Calculated properties

With TASK on r2SCAN geometries, we obtain for the F-43m phase of SiGe with Mn-for-Ge substitution at 6.25% of the Ge positions (doping level 1.5×10²¹ cm⁻³) (ordered alloy, periodic array of neutral dopants, at the undoped r2SCAN lattice, no spin-orbit coupling) (remark: not checked against measurements; its carriers are neither clearly free nor bound; the valence band edge is ill-defined) a mean energy of the majority-spin Mn d level in the valence band relative to the VBM of -0.19 eV, a bottom of the majority-spin Mn d level in the valence band (above the valence band edge) of -0.37 eV, a highest energy of the majority-spin Mn d-derived level in the valence band, above the VBM of 0.08 eV, a filling of the valence-band majority-spin Mn d level of 69 % and a share on Mn of the majority-spin Mn d level in the valence band of 30 %.